crystal & symmetry & case & theory & remark & result & experimental value \\
\hline
MgGeP$_{2}$ & Pca2$_{1}$, No. 29 & - & HSE06 hybrid DFT & - & calculated smallest direct gap 2.18 eV & MgGeP2 (sphalerite, F-43m): band gap 2.0 eV \\
SrCaCuO2I2 & I4mm & - & r2SCAN+U+rVV10 & - & rigidity modulus 25 GPa; Young's modulus 63 GPa & - \\
Ti4Os5Ge & P4/m & - & r2SCAN meta-GGA & - & density 13.98 g/cm^3; decomposition energy ΔE$_{d}$ (compound minus competing phases) 22 meV/atom; cohesive energy per atom 6.97 eV atom⁻¹; D(E$_{F}$) 0.11 per eV per atom & - \\
(110)-oriented CoAl surface & P2$_{1}$3, No. 198 & - & r2SCAN meta-GGA & - & electron work function 4.38 eV & - \\
MgNi8In3N2 & P2/m & (001) surface & RPBE & relaxed again to a volume 8% larger than its try's & O adsorption energy (RPBE) 0.20 eV; RPBE adsorption energy of CO -1.43 eV; ΔE_O* − ΔE_CO* from RPBE 1.64 eV & - \\
V$_{3}$(PO$_{4}$)$_{2}$ & P2$_{1}$/c, No. 14 & - & r2SCAN meta-GGA & - & max. atomic moment 2.23 μB; μ$_{0M}$ 0.00 T; energy of the lowest non-ferromagnetic order relative to the ferromagnetic state -49 meV per magnetic atom & - \\
Sr$_{2}$GaNbO$_{6}$ & I4/m, No. 87 & $\mathrm{v_{O}}$ (q = 0) & r2SCAN meta-GGA & - & change in total supercell magnetisation on introducing a vacancy 0.00 μB & - \\
Ge$_{3}$Sb$_{4}$O$_{12}$ & I$\bar{4}$3d, No. 220 & - & HSE06 hybrid DFT & - & net magnetic moment μ 0.00 Bohr magnetons per atom & - \\
Ti$_{3}$Ga$_{2}$N$_{2}$ & P$\bar{3}$m1, No. 164 & - & r2SCAN meta-GGA & - & calculated E$_{gap}$ 0.00 eV & - \\
Zr$_{3}$GaC$_{2}$Sb & R3m, No. 160 & - & DFT (PBEsol) & - & density 7.00 g/cm^3; decomposition energy ΔE$_{d}$ (compound minus competing phases) 75 meV/atom; D(E$_{F}$) 0.31 per eV per atom & - \\
Tm2Pt2O7 & Fd-3m & - & r2SCAN+rVV10 & - & density 10.95 g/cm^3; decomposition energy ΔE$_{d}$ (compound minus competing phases) -143 meV/atom & - \\
VSbO$_{5}$ & Pnma, No. 62 & - & r2SCAN+U & - & rigidity modulus 43 GPa; Young's modulus 106 GPa & - \\